Calculated properties

amorphous InGaZnO4, In atom (bonded to 6 O; 3.03 Å from the defect) at interstitial H (charge -1; as a hydroxyl; nearest metals Ga at 2.6 Å, Zn at 2.6 Å, Zn at 2.7 Å, In at 3.0 Å and Ga at 3.2 Å) by HSE06 on r2SCAN geometries (remark: such values missed their lab check, which had only other elements; a learned potential made the glass; it may ionize in a larger cell; metals trap two of the electrons, and in HSE06 such forms are almost never as stable as charge +1; includes a lasting rearrangement of the glass; the sign means little, as η is near 1) => ¹¹⁵In quadrupolar coupling constant C_Q -190 MHz